formula, system, theory, remark, result
low-density amorphous SiO2 network, "one He atom, at one cell's lowest site, centred 3.17 Å from the nearest atom of the undisturbed glass, closest contact He to O 3.17 Å, at rest", r²SCAN+rVV10, the glass is a bond-switching model, harmonic wavenumber ν̃ of the highest-frequency guest mode in a rigid glass matrix 70 cm⁻¹
Si27C18O45H54 supercell representing low-k OSG (SiCOH) with 2 terminal methyls per 3 Si, "one He atom, at one cell's lowest site, centred 2.76 Å from the nearest atom of the undisturbed glass, closest contact He to H 2.78 Å, at rest", r²SCAN+rVV10, the glass is a bond-switching model, "harmonic wavenumber ν̃ of the highest-frequency guest mode in a rigid glass matrix 90 cm⁻¹; ω_harm of the guest (2nd highest mode, fixed host) 70 cm⁻¹; 3rd largest harmonic wavenumber of the guest species with the host immobilized 60 cm⁻¹"
borophosphosilicate glass with three B and two P to 14 Si (modelled as Si28B6P4O75), "one CO2 molecule, at one cell's bottleneck, in a ring of 5 Si, 3 B, 1 P and 9 O atoms, centred 1.69 Å from the nearest atom of the undisturbed glass, closest contact C to O 2.37 Å, at the transition state", r²SCAN+rVV10, the glass is a bond-switching model, "harmonic wavenumber ν̃ of the highest-frequency guest mode in a rigid glass matrix 2390 cm⁻¹; ω_harm of the guest (2nd highest mode, fixed host) 1340 cm⁻¹; 3rd largest harmonic wavenumber of the guest species with the host immobilized 640 cm⁻¹; 4th highest harmonic frequency of the guest (host atoms fixed) 580 cm⁻¹; 5th highest harmonic frequency of the guest (host atoms fixed) 260 cm⁻¹; 6th highest harmonic frequency of the guest (host atoms fixed) 250 cm⁻¹"
C96H54 model of a-C:H at 36 at% H, "one HF molecule, at one cell's bottleneck, in a ring of 17 C atoms, centred 1.6 Å from the nearest atom of the undisturbed glass, closest contact F to H 1.91 Å, at the transition state", r²SCAN+rVV10, the glass is a bond-switching model, "harmonic wavenumber ν̃ of the highest-frequency guest mode in a rigid glass matrix 3490 cm⁻¹; ω_harm of the guest (2nd highest mode, fixed host) 580 cm⁻¹; 3rd largest harmonic wavenumber of the guest species with the host immobilized 470 cm⁻¹; 4th highest harmonic frequency of the guest (host atoms fixed) 330 cm⁻¹; 5th highest harmonic frequency of the guest (host atoms fixed) 230 cm⁻¹"
amorphous hydrogenated silicon carbonitride (a-SiCN:H) containing 39 at.% hydrogen (Si36N22C28H54 model), "one Kr atom, at one cell's lowest site, centred 2.97 Å from the nearest atom of the undisturbed glass, closest contact Kr to H 2.97 Å, at rest", r²SCAN+rVV10, the glass is a bond-switching model, "harmonic wavenumber ν̃ of the highest-frequency guest mode in a rigid glass matrix 40 cm⁻¹; ω_harm of the guest (2nd highest mode, fixed host) 40 cm⁻¹; 3rd largest harmonic wavenumber of the guest species with the host immobilized 10 cm⁻¹"
a-SiO2 with OH:Si = 1:6 (Si36O75H6 cell), "one H2O molecule, at one cell's bottleneck, in a ring of 7 Si and 7 O atoms, centred 1.8 Å from the nearest atom of the undisturbed glass, closest contact H to O 1.76 Å, at the transition state", r²SCAN+rVV10, the glass is a bond-switching model; a lower path may be missing, 7th highest harmonic frequency of the guest (host atoms fixed) 490 cm⁻¹; 8th highest harmonic frequency of the guest (host atoms fixed) 400 cm⁻¹
carbon-doped oxide (SiCOH) with one CH3 for every three Si (amorphous Si30C10O55H30 model), "one Ne atom, at one cell's lowest site, centred 2.41 Å from the nearest atom of the undisturbed glass, closest contact Ne to H 2.53 Å, at rest", r²SCAN+rVV10, the glass is a bond-switching model, "harmonic wavenumber ν̃ of the highest-frequency guest mode in a rigid glass matrix 80 cm⁻¹; ω_harm of the guest (2nd highest mode, fixed host) 50 cm⁻¹; 3rd largest harmonic wavenumber of the guest species with the host immobilized 50 cm⁻¹"